Crystal & Symmetry & Method & Volume per atom [Å³/atom] \\
\hline
ZnGa6Al12 & R-3 & r²SCAN & 17.3 \\